Tl2GeO3 in P2_12_12_1, No. 19
functional: r2SCAN
net magnetic moment: 0.00 μB per atom

(0001) Ni3Ir2Zn4GeSb surface in P3m1, No. 156
functional: r2SCAN
adsorption energy of H by r2SCAN: -0.77 eV
adsorption energy of CO by r2SCAN: -2.39 eV
adsorption energy of H less that of CO by r2SCAN: 1.61 eV

AlV2O4 in P2_1/m, No. 11
functional: r2SCAN
bulk modulus: 192 GPa

La3InN2 in P63/mmc, (10-12) surface
functional: r2SCAN
work function: 2.71 eV

SbAsO3 in P21/c, (010) surface
functional: r2SCAN+rVV10
ionization potential: 5.74 eV

Pb6Zr15N10 in P-3m1, (0001) surface
functional: r2SCAN
work function: 4.66 eV

ZnMoO2F4 in Pmn21
functional: r2SCAN+rVV10
computed band gap: 0.12 eV

NiZnSb in Pnma, No. 62
functional: r2SCAN
shear modulus: 42 GPa
Young's modulus: 109 GPa